SnSi2Ge3 (P3m1), B incorporated on the Si sublattice (site 2 of 2), substitution level 1/8 / DFT (PBEsol) / energy of substitution: 0.88 eV
GeSe, 2D sheet / DFT (PBEsol) / EA: 3.48 eV
SnSi3 (P-4m2), As incorporated on the Sn sublattice, substitution level 1/8 / revPBE / energy of substitution: 0.16 eV
BiPtSc (F-43m) / PW91 / mean atomic volume: 23.4 Å³ per atom
Al2Ga3As4Sb (R3m) / PET-MAD-S 1.6 (machine-learned potential) / bulk modulus B: 61 GPa
Mo3W2CoTa3 (R3) / EAM (force field) / bulk modulus B: 219 GPa
hexagonal GeSb4Te7, neutral Te monovacancy (site 2 of 4), pure-element reservoirs, 36-atom supercell / PET-OMAD-S (machine-learned potential) (remark: doubtful: it includes the strain energy of another functional's geometry) / ΔEf: 1.44 eV
Hf2Rb2O5 (P4/mmm) / AM05 / calculated largest eigenvalue gap in the neighborhood of the Fermi level: 1.959 eV / calculated occupied-unoccupied gap: 1.959 eV
ZrHfO4(010) slab (P21/m), thickness t = 7.1 Å / DFT-LDA / EA: 2.95 eV
Al2AsSb(11-20) slab (P3m1), thickness t = 8.4 Å / DFT (PBE) / calculated energy gap: 1.35 eV
Janus SnSSe (P3m1), 2D sheet, 3 monolayers / HSE06@PBE (remark: doubtful) / valence band maximum below the vacuum level: 6.10 eV
BiSbTe3 (P2/m), sheet, 2 layers / PBE+D3 / EA: 4.34 eV
TiHfSe4 (P-3m1), Bi incorporated on the Se sublattice (next to 3 Ti), substitution level 1/16 / DFT-LDA (remark: doubtful: the average over energy may be far from the value at the Fermi level itself, and can even change the other way) / density of states within about 0.4 eV of the Fermi energy: 0.367 states/eV per atom
InAlN2 (R3m), (11-20) surface, 9.9 Å film / DFT (PBE) (remark: doubtful: it includes the strain energy of another functional's geometry) / surface energy γ: 1.33 J/m²
HgCdMg2Te4 (Pm), neutral Mg monovacancy (site 1 of 2), pure-element reservoirs, 32-atom supercell / PET-OMat-S (machine-learned potential) / ΔEf: 3.22 eV
Hf2ZrN4 (Pm), neutral interstitial F atom, supercell of 28 atoms / vdW-DF / net magnetic moment of the simulation cell (spin only): 1 Bohr magnetons / largest local magnetic moment (spin contribution): 0.513 Bohr magnetons